{"compound": "HfSiO4", "space_group": "Cmmm, orthorhombic", "system": "+1.2% (100) biaxial strain", "method": "PBE", "wavenumber of the lowest-lying optical phonon at the Brillouin zone centre (negative if imaginary) [1/cm]": 143.9, "mean electronic dielectric constant ε_∞": 4.309, "mean long-wavelength refractive index": 2.076, "measured": "unstrained HfSiO4 (phase not stated): electronic permittivity 3.8"}
{"compound": "GeSi3O8", "space_group": "C2", "system": "at 12 GPa", "method": "SevenNet-l3i5 (machine-learned potential)", "wavenumber of the lowest-lying optical phonon at the Brillouin zone centre (negative if imaginary) [1/cm]": 81.42}
{"compound": "CsCl-type LiAg", "space_group": "Pm-3m", "system": "+2% uniaxial strain along [110]", "method": "PET-OMat-S (machine-learned potential)", "wavenumber of the lowest-lying optical phonon at the Brillouin zone centre (negative if imaginary) [1/cm]": 298.6}
{"compound": "Pb3C2Ge", "space_group": "Imm2, orthorhombic", "method": "PET-OMat-S (machine-learned potential)", "wavenumber of the lowest-lying optical phonon at the Brillouin zone centre (negative if imaginary) [1/cm]": 46.68}
{"compound": "LiMg7", "space_group": "P-6m2", "system": "+1% biaxial strain in the (0001) plane", "method": "r2SCAN", "wavenumber of the lowest-lying optical phonon at the Brillouin zone centre (negative if imaginary) [1/cm]": 102.2}
{"compound": "CuAu-ordered GaSb0.5As0.5", "system": "+1% (001) biaxial strain", "method": "PBE", "wavenumber of the lowest-lying optical phonon at the Brillouin zone centre (negative if imaginary) [1/cm]": 62.36}
{"compound": "ZrN", "space_group": "P63/mmc", "system": "-2% uniaxial strain along [1-100]", "method": "r2SCAN", "wavenumber of the lowest-lying optical phonon at the Brillouin zone centre (negative if imaginary) [1/cm]": 174.7}
{"compound": "MgTiO3", "space_group": "Pm-3m", "system": "at 8 GPa", "method": "PBEsol", "wavenumber of the lowest-lying optical phonon at the Brillouin zone centre (negative if imaginary) [1/cm]": -248.5}